Simulation summary

RhCoMgSi (F-43m) by HSE06 -> theoretical band gap 0.0 eV
Ni2LaSrGe4 (Amm2) by r2SCAN -> wavelength (dip in reflectance) 460 nm, reflectance (dip in reflectance) 40 %
Ga4Zr2Y (I4/mmm) by r2SCAN -> mean Bader charge (Y) 1.59 e, mean Bader charge (Zr) 1.09 e, mean Bader charge (Ga) -0.94 e
Nd2O2S (P-3m1) by r2SCAN -> mean Bader charge (Nd) 2.11 e, mean Bader charge (O) -1.41 e, mean Bader charge (S) -1.40 e
Ba2Sn (Pnma) by r2SCAN -> gap slope with pressure -19.2 meV/GPa, theoretical gap slope with log volume 0.40 eV, theoretical least direct gap slope with log volume 0.40 eV, hydrostatic bulk modulus 20.9 GPa
CoTaAs (Pnma) by r2SCAN -> resistivity times mean free path along worst axis 29.4 ×10⁻¹⁶ Ω m², spin polarisation of current 46 %
TiAu9 (C2/m) by r2SCAN -> volume 17 Å³/atom
GeTe (P3m1) by r2SCAN+rVV10 -> absorption of a small sphere in water (400 to 700 nm) 4.5 μm²/μm³, absorption of a small sphere in water (700 to 1350 nm) 0.78 μm²/μm³